Simulation summary

Formula; Space group; System; Theory; Remark; Formation energy [eV]
Al₃AgLa₃Ge₂; P31m; neutral Vac_Ge, 27-atom supercell, referenced to the pure elements; rMS-RPBEl; doubtful: it includes the strain energy of another functional's geometry; 1.88